{"compound": "rhombohedral ordered Sn1.5Ge1.5C", "space_group": "R3m", "method": "DFT-PBE", "near-Fermi-level density of states (DOS, window half-width ≈ 0.4 eV) [states/eV per atom]": 0.453}
{"compound": "tetragonal copper monoxide (CuO)", "space_group": "P42/mmc", "system": "neutral O self-interstitial, supercell of 32 atoms", "method": "DFT-PBEsol", "near-Fermi-level density of states (DOS, window half-width ≈ 0.4 eV) [states/eV per atom]": 0.511}
{"compound": "AlCu", "space_group": "P4/mmm", "system": "neutral H interstitial, 32-atom cell", "method": "r²SCAN+rVV10", "near-Fermi-level density of states (DOS, window half-width ≈ 0.4 eV) [states/eV per atom]": 0.278}
{"compound": "hexagonal TaSiC2", "space_group": "P63mc", "system": "neutral antisite Si on the C sublattice (next to 1 Si and 3 Ta), supercell of 32 atoms", "method": "DFT-PBEsol", "near-Fermi-level density of states (DOS, window half-width ≈ 0.4 eV) [states/eV per atom]": 0.312}
{"compound": "monoclinic ordered Ta0.5Nb0.5Al3", "space_group": "C2/m", "system": "Zn substituting for Al (next to 8 Al, 2 Nb and 2 Ta), substituted fraction x = 1/18", "method": "DFT-PBE", "near-Fermi-level density of states (DOS, window half-width ≈ 0.4 eV) [states/eV per atom]": 0.203}
{"compound": "cubic manganese disulphide (MnS2)", "space_group": "Fd-3m", "system": "Cr substituting for Mn, 12.5% Cr-doped", "method": "DFT-PBEsol", "near-Fermi-level density of states (DOS, window half-width ≈ 0.4 eV) [states/eV per atom]": 0.451, "cell spin magnetic moment [μ_B]": 21.74, "largest single-site spin moment (m_max) [μ_B]": 2.710}
{"compound": "trigonal Ti3CN2", "space_group": "P-3m1", "method": "DFT-PBEsol", "near-Fermi-level density of states (DOS, window half-width ≈ 0.4 eV) [states/eV per atom]": 0.366}
{"compound": "rhombohedral HgSiN2", "space_group": "R3m", "method": "SCAN", "remark": "doubtful: the average over energy may be far from the value at the Fermi level itself, and can even change the other way", "near-Fermi-level density of states (DOS, window half-width ≈ 0.4 eV) [states/eV per atom]": 0.075}
{"compound": "cubic NbIn3N4", "space_group": "Pm-3m", "system": "neutral antisite Nb on the In sublattice, supercell of 32 atoms", "method": "DFT-PBEsol", "near-Fermi-level density of states (DOS, window half-width ≈ 0.4 eV) [states/eV per atom]": 0.314}
{"compound": "trigonal In2NAs", "space_group": "P3m1", "method": "DFT-PBE", "near-Fermi-level density of states (DOS, window half-width ≈ 0.4 eV) [states/eV per atom]": 0.146}
{"compound": "tetragonal TiRhCoAl", "space_group": "P4mm", "system": "neutral Al monovacancy, supercell of 32 atoms", "method": "RPBE", "near-Fermi-level density of states (DOS, window half-width ≈ 0.4 eV) [states/eV per atom]": 0.552}
{"compound": "Co3NiSi8", "space_group": "Pm-3m", "system": "neutral Co vacancy, 24-atom cell", "method": "DFT-r2SCAN", "near-Fermi-level density of states (DOS, window half-width ≈ 0.4 eV) [states/eV per atom]": 0.248}
{"compound": "hexagonal diamond Sn", "space_group": "P63/mmc", "system": "As substituting for Sn, 25% As", "method": "DFT (LDA)", "remark": "doubtful", "near-Fermi-level density of states (DOS, window half-width ≈ 0.4 eV) [states/eV per atom]": 0.318}
{"compound": "fluorite-type PtAl2", "space_group": "Fm-3m", "method": "DFT-PBE", "near-Fermi-level density of states (DOS, window half-width ≈ 0.4 eV) [states/eV per atom]": 0.383}
{"compound": "CdFeO2", "space_group": "R-3m", "system": "N substituting for O, 25% N", "method": "PW91", "near-Fermi-level density of states (DOS, window half-width ≈ 0.4 eV) [states/eV per atom]": 0.716, "electron spin polarization in an energy window around EF [%]": -64.19, "cell spin magnetic moment [μ_B]": 7.802, "largest single-site spin moment (m_max) [μ_B]": 3.647}
{"compound": "covellite copper(II) sulphide", "system": "As substituting for S (4-fold site), 16.7% As-doped", "method": "TPSS", "near-Fermi-level density of states (DOS, window half-width ≈ 0.4 eV) [states/eV per atom]": 0.333}